Calculated properties

Crystal  Symmetry  Theory  Result
C30H36S4  P-1  r2SCAN+rVV10  mean Bader basin volume V_Bader of C 9.9 Å³; mean Bader basin volume V_Bader of H 6.7 Å³; mean Bader basin volume V_Bader of S 25.6 Å³
C8H14CaN4O8S2  P-1, #2  r2SCAN+rVV10  mean Bader basin volume V_Bader of Ca 12.1 Å³; mean Bader basin volume V_Bader of C 7.6 Å³; mean Bader basin volume V_Bader of O 16.7 Å³; mean Bader basin volume V_Bader of N 13.4 Å³; mean Bader basin volume V_Bader of H 2.7 Å³; mean Bader basin volume V_Bader of S 28.7 Å³
cobalt ludwigite (Co3O5B)  -  r2SCAN+U  mean Bader basin volume V_Bader of Co 8.4 Å³; mean Bader basin volume V_Bader of B 1.5 Å³; mean Bader basin volume V_Bader of O 11.2 Å³
RuNpBa2O6  Fm-3m, #225  r2SCAN+U  mean Bader basin volume V_Bader of Ba 22.6 Å³; mean Bader basin volume V_Bader of Np 15.3 Å³; mean Bader basin volume V_Bader of Ru 10.7 Å³; mean Bader basin volume V_Bader of O 12.8 Å³
ZnPt2RhMg2Y3  Amm2, #38  r²SCAN  mean Bader basin volume V_Bader of Y 15.8 Å³; mean Bader basin volume V_Bader of Mg 7.3 Å³; mean Bader basin volume V_Bader of Rh 34.8 Å³; mean Bader basin volume V_Bader of Pt 34.9 Å³; mean Bader basin volume V_Bader of Zn 17.6 Å³
Au5AgSr6  Cmmm, #65  r²SCAN  mean Bader basin volume V_Bader of Sr 19.8 Å³; mean Bader basin volume V_Bader of Ag 33.6 Å³; mean Bader basin volume V_Bader of Au 36.4 Å³
Ca2Ag2Zn  P4/mbm  r²SCAN  mean Bader basin volume V_Bader of Ca 15.2 Å³; mean Bader basin volume V_Bader of Ag 30.9 Å³; mean Bader basin volume V_Bader of Zn 28.2 Å³
PtPd12Mn3  P4/mmm, #123  r²SCAN  mean Bader basin volume V_Bader of Mn 10.8 Å³; mean Bader basin volume V_Bader of Pd 15.7 Å³; mean Bader basin volume V_Bader of Pt 17.1 Å³
TiCl3  C2/c, #15  r2SCAN+U+rVV10  mean Bader basin volume V_Bader of Ti 9.5 Å³; mean Bader basin volume V_Bader of Cl 28.9 Å³
IrRh8  I4/mmm, #139  r²SCAN  mean Bader basin volume V_Bader of Rh 13.6 Å³; mean Bader basin volume V_Bader of Ir 15.1 Å³
Au7MgBa2  P-4m2, #115  r²SCAN  mean Bader basin volume V_Bader of Ba 25.8 Å³; mean Bader basin volume V_Bader of Mg 7.7 Å³; mean Bader basin volume V_Bader of Au 26.3 Å³
RbHI  C2/m, #12  r2SCAN+rVV10  mean Bader basin volume V_Bader of Rb 30.8 Å³; mean Bader basin volume V_Bader of H 10.0 Å³; mean Bader basin volume V_Bader of I 63.4 Å³
CdTl6F8  R-3, #148  r²SCAN  mean Bader basin volume V_Bader of Tl 29.9 Å³; mean Bader basin volume V_Bader of Cd 14.1 Å³; mean Bader basin volume V_Bader of F 15.4 Å³
Ba4GeP4  P-43n, #218  r2SCAN+rVV10  mean Bader basin volume V_Bader of Ba 29.1 Å³; mean Bader basin volume V_Bader of Ge 15.4 Å³; mean Bader basin volume V_Bader of P 37.3 Å³
M-NbGdO4  -  r²SCAN  mean Bader basin volume V_Bader of Gd 13.8 Å³; mean Bader basin volume V_Bader of Nb 9.7 Å³; mean Bader basin volume V_Bader of O 13.2 Å³
InAgRhLa2  P2_1/m, #11  r²SCAN  mean Bader basin volume V_Bader of La 24.8 Å³; mean Bader basin volume V_Bader of Rh 24.6 Å³; mean Bader basin volume V_Bader of Ag 30.7 Å³; mean Bader basin volume V_Bader of In 25.9 Å³
SnGaZr4  P4/mcc, #124  r²SCAN  mean Bader basin volume V_Bader of Zr 19.9 Å³; mean Bader basin volume V_Bader of Ga 23.1 Å³; mean Bader basin volume V_Bader of Sn 27.2 Å³
HgTlO  C2/m, #12  r2SCAN+rVV10  mean Bader basin volume V_Bader of Tl 26.7 Å³; mean Bader basin volume V_Bader of Hg 28.1 Å³; mean Bader basin volume V_Bader of O 14.3 Å³
hilgardite-type Eu2B5O9Cl  -  r²SCAN  mean Bader basin volume V_Bader of Eu 19.1 Å³; mean Bader basin volume V_Bader of B 1.3 Å³; mean Bader basin volume V_Bader of O 14.1 Å³; mean Bader basin volume V_Bader of Cl 32.3 Å³
TaNb4Ni4P4  I4/m  r²SCAN  mean Bader basin volume V_Bader of Ta 15.1 Å³; mean Bader basin volume V_Bader of Nb 13.5 Å³; mean Bader basin volume V_Bader of Ni 10.8 Å³; mean Bader basin volume V_Bader of P 15.1 Å³
Sc6Pd5  Cmmm  r²SCAN  mean Bader basin volume V_Bader of Sc 11.9 Å³; mean Bader basin volume V_Bader of Pd 27.7 Å³
Sn4CoY2  Amm2, #38  r²SCAN  mean Bader basin volume V_Bader of Y 17.4 Å³; mean Bader basin volume V_Bader of Co 16.1 Å³; mean Bader basin volume V_Bader of Sn 28.8 Å³
AlCs3S3  P2_1/c, #14  r2SCAN+rVV10  mean Bader basin volume V_Bader of Cs 37.7 Å³; mean Bader basin volume V_Bader of Al 5.3 Å³; mean Bader basin volume V_Bader of S 38.2 Å³
HfInBi2  R-3m  r2SCAN+rVV10  mean Bader basin volume V_Bader of Hf 19.1 Å³; mean Bader basin volume V_Bader of In 30.7 Å³; mean Bader basin volume V_Bader of Bi 31.5 Å³
Sr3Ni2O6  I4/mmm  r2SCAN+U  mean Bader basin volume V_Bader of Sr 15.8 Å³; mean Bader basin volume V_Bader of Ni 9.1 Å³; mean Bader basin volume V_Bader of O 13.3 Å³
TiFeRbS3  Cmcm, #63  r²SCAN  mean Bader basin volume V_Bader of Rb 26.3 Å³; mean Bader basin volume V_Bader of Fe 11.4 Å³; mean Bader basin volume V_Bader of Ti 9.8 Å³; mean Bader basin volume V_Bader of S 27.3 Å³
Sr3Au4Zn2Al2  P-3m1  r²SCAN  mean Bader basin volume V_Bader of Sr 19.7 Å³; mean Bader basin volume V_Bader of Au 36.5 Å³; mean Bader basin volume V_Bader of Zn 20.8 Å³; mean Bader basin volume V_Bader of Al 12.2 Å³
In2NiCa2  C2/m, #12  r²SCAN  mean Bader basin volume V_Bader of Ca 15.8 Å³; mean Bader basin volume V_Bader of Ni 23.3 Å³; mean Bader basin volume V_Bader of In 35.4 Å³
RbPbGaSe3  Cmcm  r2SCAN+rVV10  mean Bader basin volume V_Bader of Rb 29.3 Å³; mean Bader basin volume V_Bader of Pb 25.2 Å³; mean Bader basin volume V_Bader of Ga 14.9 Å³; mean Bader basin volume V_Bader of Se 38.4 Å³
Hf6Si2P  P-62m, #189  r²SCAN  mean Bader basin volume V_Bader of Hf 16.4 Å³; mean Bader basin volume V_Bader of Si 23.4 Å³; mean Bader basin volume V_Bader of P 20.7 Å³
VNbSe5  P2_1/m, #11  r2SCAN+rVV10  mean Bader basin volume V_Bader of Nb 12.9 Å³; mean Bader basin volume V_Bader of V 10.2 Å³; mean Bader basin volume V_Bader of Se 25.8 Å³
Al6CuRh5  Immm, #71  r²SCAN  mean Bader basin volume V_Bader of Rh 22.2 Å³; mean Bader basin volume V_Bader of Cu 15.3 Å³; mean Bader basin volume V_Bader of Al 5.3 Å³